Computed values

| compound | space group | theory | result |
|---|---|---|---|
| In4Pd5Mg | P4/mmm | DFT-r2SCAN | electron occupation of the 4d subshell per palladium atom 9.4; Pd 4d-band center vs. EF (occupied states) -3.30 eV; electron occupation of the 5s subshell per indium atom 1.0; In 5s-band center vs. EF (occupied states) -6.73 eV; electron occupation of the 5p subshell per indium atom 2.1; In 5p-band center vs. EF (occupied states) -3.85 eV |
| CdHg2F8 | P-1 | r2SCAN+rVV10 | electron occupation of the 5d subshell per mercury atom 9.5; DOS-weighted average of E − E_VBM over occupied Hg 5d states -5.06 eV; electron occupation of the 4d subshell per cadmium atom 9.9; DOS-weighted average of E − E_VBM over occupied Cd 4d states -5.38 eV; electron occupation of the 2p subshell per fluorine atom 5.6; DOS-weighted average of E − E_VBM over occupied F 2p states -2.54 eV |
| Ti4ZnN2S | P-6m2 | DFT-r2SCAN | electron occupation of the 3d subshell per zinc atom 9.9; Zn 3d-band center vs. EF (occupied states) -6.93 eV; electron occupation of the 3d subshell per titanium atom 2.8; Ti 3d-band center vs. EF (occupied states) -2.80 eV; electron occupation of the 2p subshell per nitrogen atom 4.2; N 2p-band center vs. EF (occupied states) -5.64 eV |
| Co3Nb3N | Fd-3m | DFT-r2SCAN | electron occupation of the 4d subshell per niobium atom 4.1; Nb 4d-band center vs. EF (occupied states) -2.72 eV; electron occupation of the 3d subshell per cobalt atom 7.7; Co 3d-band center vs. EF (occupied states) -2.71 eV; electron occupation of the 2p subshell per nitrogen atom 4.0; N 2p-band center vs. EF (occupied states) -6.12 eV |
| RbAg3Se2 | C2/m | DFT-r2SCAN | electron occupation of the 4p subshell per rubidium atom 6.0; DOS-weighted average of E − E_VBM over occupied Rb 4p states -11.35 eV; electron occupation of the 4d subshell per silver atom 9.8; DOS-weighted average of E − E_VBM over occupied Ag 4d states -3.98 eV; electron occupation of the 4p subshell per selenium atom 5.0; DOS-weighted average of E − E_VBM over occupied Se 4p states -2.53 eV |
| Mn2CaSbO4 | C2/c | r2SCAN+U | electron occupation of the 3d subshell per manganese atom 5.2; Mn 3d-band center vs. EF (occupied states) -4.36 eV; electron occupation of the 5s subshell per antimony atom 1.7; Sb 5s-band center vs. EF (occupied states) -8.61 eV; electron occupation of the 5p subshell per antimony atom 2.1; Sb 5p-band center vs. EF (occupied states) -4.73 eV |
| Ni2BaS3 | P41212 | DFT-r2SCAN | electron occupation of the 5p subshell per barium atom 6.0; DOS-weighted average of E − E_VBM over occupied Ba 5p states -13.05 eV; electron occupation of the 3d subshell per nickel atom 8.7; DOS-weighted average of E − E_VBM over occupied Ni 3d states -1.64 eV; electron occupation of the 3p subshell per sulfur atom 4.9; DOS-weighted average of E − E_VBM over occupied S 3p states -3.50 eV |
| WNa6P4 | P63mc | DFT-r2SCAN | electron occupation of the 5d subshell per tungsten atom 4.9; electron occupation of the 3p subshell per phosphorus atom 4.3; DOS-weighted average of E − E_VBM over occupied P 3p states -1.68 eV |